At the optB88-vdW on rev-vdW-DF2 geometries level, an ordered monolayer of the carboxylic acid C7H6O2 (R-COOH → RCOO* + ½ H2, R = phenyl) on Cu(100) (clean surface) (4.51 × 10¹⁴ molecules/cm², 2 per cell) (remark: this kind of calculation missed its lab check; such changes were mostly too negative; noisy by about 0.05 eV) shows a work function shift ΔΦ on coating of -1.35 eV.
At the optB88-vdW on rev-vdW-DF2 geometries level, an ordered monolayer of the phosphonic acid C4H11O3P (R-PO(OH)2 → RPO3H* + ½ H2, R = butyl) on bare Ta(110) (4.35 molecules per nm², 1 per cell) (remark: this kind of calculation missed its lab check; such changes were mostly too negative; noisy by about 0.05 eV) shows a work function shift ΔΦ on coating of -2.45 eV.
According to optB88-vdW on rev-vdW-DF2 geometries, an ordered monolayer of the thiol C11H24S (R-SH → RS* + ½ H2, R = undecyl) on bare Co(0001) (3.81 molecules per nm², 1 per cell) (remark: this kind of calculation missed its lab check; such changes were mostly too negative; noisy by about 0.05 eV) has a work function shift ΔΦ on coating of -1.71 eV.
At the optB88-vdW on rev-vdW-DF2 geometries level, an ordered monolayer of the alkyne C6H10 (R-C≡CH → RCC* + ½ H2, R = butyl) on Ru(0001) (clean surface) (3.97 × 10¹⁴ molecules/cm², 1 per cell) (remark: this kind of calculation missed its lab check; such changes were mostly too negative; noisy by about 0.05 eV) shows a work function shift ΔΦ on coating of -1.25 eV.
At the optB88-vdW on rev-vdW-DF2 geometries level, an ordered monolayer of the thiol C8H18S (R-SH → RS* + ½ H2, R = octyl) on Pt(111) (clean surface) (4.28 × 10¹⁴ molecules/cm², 2 per cell) (remark: this kind of calculation missed its lab check; such changes were mostly too negative; noisy by about 0.05 eV) shows a work function shift ΔΦ on coating of -2.18 eV.
At the rev-vdW-DF2 level, an ordered monolayer of the carboxylic acid C12H22O2 (R-COOH → RCOO* + H*, R = undec-10-enyl, H* on a surface anion) on clean Cu$_2$O(111) surface (3.23 × 10¹⁴ molecules/cm², 1 per cell) (remark: this kind of calculation missed its lab check; such changes were mostly too negative; a non-stoichiometric surface may be more stable; protons moved, so the layer isn't quite the equation's product; includes a rearrangement of the surface) shows a Φ$_{coated}$ − Φ$_{uncoated}$ (step in E$_{vac}$ at zero band bending) of -1.10 eV.
At the rev-vdW-DF2 level, an ordered monolayer of the alcohol C8H18O (R-OH → RO* + H*, R = octyl, H* on a surface anion) on bare (001) surface of the monoclinic polymorph of HfO$_2$ (2.53 × 10¹⁴ molecules/cm², 2 per cell) (remark: this kind of calculation missed its lab check; such changes were mostly too negative) shows a Φ$_{coated}$ − Φ$_{uncoated}$ (step in E$_{vac}$ at zero band bending) of -1.04 eV.
At the optB88-vdW on rev-vdW-DF2 geometries level, an ordered monolayer of the alcohol C12H26O (R-OH → RO* + ½ H2, R = dodecyl) on Mo(110) (clean surface) (3.58 × 10¹⁴ molecules/cm², 1 per cell) (remark: this kind of calculation missed its lab check; such changes were mostly too negative; noisy by about 0.05 eV) shows a work function shift ΔΦ on coating of -1.64 eV.
At the rev-vdW-DF2 level, an ordered monolayer of the phosphonic acid C11H25O4P (R-PO(OH)2 → RPO3H* + H*, R = 11-hydroxyundecyl, H* on a surface anion) on bare α-Al2O3(0001) (5.11 molecules per nm², 1 per cell) (remark: this kind of calculation missed its lab check; such changes were mostly too negative; protons moved, so the layer isn't quite the equation's product; includes a rearrangement of the surface) shows a Φ$_{coated}$ − Φ$_{uncoated}$ (step in E$_{vac}$ at zero band bending) of -0.89 eV.
At the rev-vdW-DF2 level, an ordered monolayer of the alcohol C18H38O (R-OH → RO* + ½ H2, R = octadecyl) on W(110) (clean surface) (4.72 × 10¹⁴ molecules/cm², 1 per cell) (remark: this kind of calculation missed its lab check; such changes were mostly too negative) shows a work function shift ΔΦ on coating of -2.38 eV.
At the rev-vdW-DF2 level, an ordered monolayer of the carboxylic acid C3H6O2 (R-COOH → RCOO* + ½ H2, R = ethyl) on clean TiN(100) surface (3.2 × 10¹⁴ molecules/cm², 2 per cell) (remark: this kind of calculation missed its lab check; such changes were mostly too negative) shows a work function shift ΔΦ on coating of 0.04 eV.
According to r2SCAN+rVV10 on rev-vdW-DF2 geometries, an ordered monolayer of the thiol C8H18S (R-SH → RS* + ½ H2, R = octyl) on bare Ir(111) (5.24 molecules per nm², 1 per cell) (remark: this kind of calculation missed its lab check; such changes were mostly too negative) has a work function shift ΔΦ on coating of -2.34 eV.